Simulation summary

* diamond cubic Si (Fd-3m, #227), Te_{Si} center, charge +1, spin 1/2, about Td symmetry, nucleus: Si with 4 Si at 2.35 to 2.36 Å, 3.87 Å from the atom with the most spin, mean of 12 alike: DFT-HSE06 (remark: probably depends on the cell's size; sensitive to the k-mesh) local spin population from Voronoi analysis 0.008 electrons, Np↑ − Np↓ in the atom's PAW sphere 0.001 electrons